DFT results

missing O atom near the interface of SiO2 with 4H-SiC(11-20), at a depth of 1.7 Å in amorphous SiO2 from interface 2, 2-fold coordinated by Si; HSE06 hybrid DFT (remark: one site in one model); net spin moment, q = 0: 0.00 μB; closest Si–Si distance across the vacancy at charge 0: 2.48 Å